Simulation summary

Within HSE06 on r2SCAN geometries, an O atom (bonded to 4 Zn; 3.86 Å from the defect) at interstitial H (charge -1; as a hydroxyl; nearest metals Zn at 2.4 Å, In at 2.5 Å, Zn at 2.7 Å, Zn at 2.7 Å and In at 2.9 Å) in a-In–Ga–Zn–O with cation ratio In:Ga:Zn = 2:1:2 (remark: such values missed their lab check; a learned potential made the glass; metals trap two of the electrons, and in HSE06 such forms are almost never as stable as charge +1; includes a lasting rearrangement of the glass) is found to have a ¹⁷O quadrupolar coupling constant C_Q of 3.09 MHz.

the reaction CH3CHCHC* → CH2CHCHC* + H* on Al/Sc-terminated Al3Sc(111) was studied in r2SCAN+rVV10//rev-vdW-DF2 (remark: not checked against measurements), where its reaction energy at infinite separation of the adsorbed species equals -0.22 eV.

Within rev-vdW-DF2, free-standing 1T-SnS<sub>2</sub> monolayer with F at the S site is found to have a most stable charge state for E<sub>F</sub> at midgap of 1 e.

Within HSE06, an O-O dimer formed by self-trapped holes (peroxide, defect charge +2) in a-InGaZnO<sub>4</sub> at a reduced mass density of 4.75 g/cm³ (on atoms within a few Å of an O site at the top of the valence band, originally bonded to Zn at 1.85 Å, Zn at 1.91 Å, In at 2.08 Å) (remark: a learned potential made the glass; not checked against measurements, and a related check on crystals missed; a single hole may be bound too weakly; one site in one model; includes a lasting rearrangement of the glass) is found to have a defect correlation energy U_eff of -0.27 eV.

the dissociation of adsorbed AlH(CH<sub>3</sub>)<sub>2</sub> into adsorbed Al(CH<sub>3</sub>)<sub>2</sub> and H on the Al/Rh-terminated RhAl(110) surface was studied in r2SCAN+rVV10//rev-vdW-DF2 (remark: this method puts whole depositions too far uphill; a bond is so stretched that an adsorbate may be little more than its pieces), where its reaction energy at infinite separation of the adsorbed species equals -0.07 eV.

the gas-phase reaction Si(SiH3)(NMe2)3 → Si(NMe2)3 + SiH3 was studied in ωB97M(2)//PBE0-D3(BJ), where its bond dissociation enthalpy at 298 K equals 325.8 kJ mol⁻¹.

Within r2SCAN on r2SCAN+rVV10 geometries, a polar o-phase (Pca21) Hf<sub>0.5</sub>Zr<sub>0.5</sub>O<sub>2</sub> (100) film with 6 layers of metal ions and vacuum on both sides (polar axis c, Hf and Zr in alternate planes, with 1 HCl taken up on each face per 26 Å² cell) (remark: not checked against measurements) is found to have a surface energy σ (mean of both faces, relative to the crystal and free HCl at 0 K) of 0.65 J/m², an energy measured from the monoclinic (P21/c) bulk and a reservoir of free HCl at 0 K of 227.4 meV per cation, a ΔE<sub>bulk</sub> of the parent phase relative to the m-phase (P21/c) of 54.6 meV per cation and a reaction energy per HCl taken up by the bare film (negative if exothermic) of -1.513 eV.

Cl atom elimination from FeCl<sub>2</sub>(CO)<sub>2</sub> upon gas-phase electron capture to leave the FeCl(CO)<sub>2</sub>⁻ anion was studied in ωB97M-V//ωB97X-D3(BJ) (remark: not checked against measurements; spin-contaminated), where its thermochemical threshold at 0 K equals 1.66 eV.

Within rev-vdW-DF2, the reaction RhCp(CO)2(g) + 5 HCOOH(g) → Rh(s) + 12 CO(g) + 15/2 H2(g) (remark: this method missed its lab check, putting depositions too far uphill) is found to have a reaction energy without zero-point or thermal corrections of 13.03 eV, a thermodynamic driving force as ΔG of reaction at 200 °C, each gas at 1 bar of 2.00 eV, a thermodynamic driving force as ΔG of reaction at 300 °C, each gas at 1 bar of 0.14 eV and a thermodynamic driving force as ΔG of reaction at 400 °C, each gas at 1 bar of -1.74 eV.

Within CCSD(T)//ωB97X-D3(BJ), the gas-phase dissociative ionization e⁻ + AlCl2(AsH3) → AlCl(AsH3) + Cl⁺ + 2 e⁻ (remark: not checked against measurements) is found to have a thermochemical threshold at 0 K of 16.20 eV.

gas-phase ligand exchange between NbCl<sub>5</sub> and Al(C<sub>2</sub>H<sub>5</sub>)<sub>3</sub> to form Nb(C<sub>2</sub>H<sub>5</sub>)Cl<sub>4</sub> and Al(C<sub>2</sub>H<sub>5</sub>)<sub>2</sub>Cl was studied in ωB97M-V//ωB97X-D3(BJ) (remark: not checked against measurements), where its Δ<sub>r</sub>H(298 K) equals -77.6 kJ mol⁻¹, its molar Gibbs energy change on reaction at 100 °C and a pressure of 1 bar equals -81.8 kJ mol⁻¹, its molar Gibbs energy change on reaction at 200 °C and a pressure of 1 bar equals -83.3 kJ mol⁻¹, its molar Gibbs energy change on reaction at 300 °C and a pressure of 1 bar equals -84.9 kJ mol⁻¹ and its molar Gibbs energy change on reaction at 400 °C and a pressure of 1 bar equals -86.5 kJ mol⁻¹.

Within transition-state theory on ωB97M-V//r2SCAN+rVV10, the reaction O-H* + Ru(dmbd)(CO)3 → O-Ru(CO)3(dmbd·H)* (Ru(dmbd)(CO)3 = tricarbonyl(2,3-dimethylbutadiene)ruthenium) on amorphous Ta<sub>2</sub>O<sub>5</sub> with 4.7 OH/nm² (1.27 nm² cell, gas at 10 Pa) (remark: r2SCAN+rVV10 missed its lab check on sticking probabilities; a lower path may exist; one patch of a glass that a learned potential made; the product can fall back, so it assumes a further step that takes 1 s; the slab has a lower form) is found to have a log₁₀ of the net reaction rate per surface site (s⁻¹) at 150 °C, side reactions ignored of -1.6, a log₁₀ of the net reaction rate per surface site (s⁻¹) at 250 °C, side reactions ignored of -4.2, a log₁₀ of the net reaction rate per surface site (s⁻¹) at 350 °C, side reactions ignored of -5.9 and a log₁₀ of the net reaction rate per surface site (s⁻¹) at 450 °C, side reactions ignored of -7.2.